Simulation summary

Ti4Co3Pd (space group R-3m), neutral Pd vacancy, 32-atom cell by PBEsol -> DOS near EF (about ±0.4 eV) 1.216 states/eV per atom, spin polarization around the Fermi energy 4.89 %, maximum spin magnetic moment on a single atom 0.907 μB